Task: estimate the HSE06 result for NaInTe2 in I4/mcm, No. 140.
Answer: enthalpy of formation -0.71 eV per atom

Task: estimate the r²SCAN result for ordered Mg0.8Cd0.2Se in I-4, No. 82.
Answer: calculated Eg 2.80 eV

Q: What does MPB, on r²SCAN with the gap of HSE06 give for AgCuInGaTe4 in I-4?
A: The min. pitch of two adjacent waveguides operating at 1550 nm is 1146 nm.

Task: estimate the G₀W₀@r²SCAN result for TaAl in P4/mmm, No. 123.
Answer: hot-electron lifetime at 2 eV (G0W0) 8.8 fs, single-shot GW inelastic MFP of excited electrons at 2 eV 6.1 nm, single-shot GW inelastic MFP of excited electrons at 5 eV 1.7 nm, G0W0 hole lifetime at 2 eV 7.6 fs and hole IMFP at 2 eV (G0W0) 3.8 nm

Q: What does HSE06 give for Hf2(CN2)N2 in P-3m1, No. 164?
A: The a-axis lattice thermal conductivity at 300 K (BTE, HSE06) is 3.29 W/mK, the HSE06 phonon thermal conductivity in the b direction at 300 K from Boltzmann transport theory is 3.29 W/mK, the lattice thermal conductivity along the c axis at 300 K (BTE, HSE06) is 3.27 W/mK, the cutoff MFP giving half of the total lattice thermal conductivity at 300 K by the BTE with the HSE06 hybrid functional is 7.7 nm, the directionally averaged lattice thermal conductivity κL of the isotopically pure crystal at 300 K from the HSE06 phonon BTE is 3.29 W/mK and the τ_4ph⁻¹/τ_tot⁻¹ for heat-carrying phonons at T = 300 K (HSE06, Boltzmann equation) is 23.7 %.

Q: What does r²SCAN, Reuss's bound at 300 K give for LaTi4Se8 in R-3m, No. 166?
A: The Reuss bulk modulus KR at 300 K (r2SCAN) is 41.9 GPa.

Q: What does r²SCAN give for Sc2InAl in Fm-3m?
A: The atomic volume is 20.8 Å^3/atom.

Task: estimate the r²SCAN+U result for TiSnO4 in Cmmm.
Answer: lattice thermal conductivity along the a axis at 300 K from the Boltzmann transport equation with r2SCAN+U 8.27 W/mK, r2SCAN+U phonon thermal conductivity in the b direction at 300 K from the Boltzmann transport equation 3.96 W/mK, κph ∥ c (300 K, BTE, r2SCAN with Hubbard U) 15.30 W/mK, largest eigenvalue of κ_lat (r2SCAN+U, phonon BTE, T = 300 K) 15.30 W/mK, mean free path at which the normalized cumulative κph reaches 0.5 at 300 K in r²SCAN+U BTE calculations 11.2 nm and average κL at 300 K without isotope scattering (r2SCAN+U, phonon BTE) 9.29 W/mK